Calculated properties

We ran hybrid DFT (HSE06) on wurtzite GaN with Mg on 4.17% of the cation sites and Nb on 2.08% of the cation sites (stress-free, one quasi-random Ga45Mg2NbN48 cell, single domain) (remark: not checked against measurements) and found that its piezoelectric constant e33 is 0.83 C/m², its piezoelectric constant e31 is -0.41 C/m², its piezoelectric constant e15 is -0.28 C/m² and its piezoelectric constant e31,f of a clamped film is -0.63 C/m².

When orthorhombic YPdAl (r2SCAN-relaxed structure, b < a < c) is calculated with r2SCAN + spin-orbit coupling, the mean Fermi velocity is 4.79 ×10⁵ m/s.

When the reaction H2 → H* + H* on bare Pnma-NiSi(010) (b < a, c) (surface cell area 1.13 nm²) is calculated with RPBE//r2SCAN+rVV10 (remark: not checked against measurements; the slab has a lower form), the reaction energy (from the separated reactants to the adsorbed products) is 0.26 eV.

When fluorine replacing oxygen in zircon-type hafnium orthosilicate is calculated with hybrid DFT (HSE06) (remark: the host's gap may be too narrow; this method missed its lab check), the transition level above valence band (+1/-1) is 5.49 eV and the transition level below conduction band (+1/-1) is 1.72 eV.

When gaseous RhF(NH2)⁻ (triplet, anion of: amidofluororhodium) is calculated with r2SCAN-D4//ωB97X-D3(BJ) (remark: the singlet is spin-contaminated, so the true gap is probably about twice this), the electronic energy of the singlet relative to the triplet is 0.38 eV.

When the band of the Hf-N stretch of N bonded to two C and Hf (mixed with the skeletal bend at N bonded to two C and Hf; the lower in wavenumber of 2 such; one mode per cell) at the reacting site before the step O-H* + O-Hf(C5H5)(NMe2)2* → (O)2Hf(C5H5)(NMe2)* + HNMe2 (earlier: HfCp(NMe2)3 binds at O-H and loses NMe2 as HNMe2) on amorphous SiO$_2$ surface with 4.1 OH groups per nm² (1.5 nm² surface cell) is calculated with r2SCAN+rVV10 (remark: not checked against measurements; one small patch, and a learned potential made the glass), the infrared intensity (per cell, field normal to the surface) is 1.4 km/mol.

We ran RPBE ΔSCF on r2SCAN+rVV10 geometries on a C atom (in C8H10ORu; bonded to H, 2 C and Ru; one of 5 alike) of reacted RuCpEt(CO)2 (split into C8H10ORu (on Ru) and CO (on Ru)) on adsorbate-free Ru(0001) (adsorbed at an areal density of 0.99/nm²) (remark: its lab check passed, but had no case like this; other products may be lower; a charge-transfer final state, so the main line may lie higher) and found that its core-level C 1s binding energy (from the Fermi level, calibrated to one measured line) is 284.74 eV.

When a Zn atom (bonded to 6 O at 1.99 to 2.27 Å) in InGaZnO$_4$ in the amorphous state (undefected host, quenched structure no. 2) is calculated with LAK on r2SCAN geometries (remark: such values missed their lab check; a learned potential made the glass; the sign means little, as η is near 1), the quadrupole coupling C_Q of ⁶⁷Zn is 3.1 MHz.